Within PBEsol, the neutral Sn_Co defect in Ru2CoSn (space group Fm-3m) (32-atom cell, chemical potentials of the pure elements) is found to have a formation energy of -0.83 eV.
Within PBEsol, a neutral Si vacancy in 2H-SiC (space group P63mc) (36-atom cell, C-rich) (remark: doubtful) is found to have a formation energy of 7.44 eV.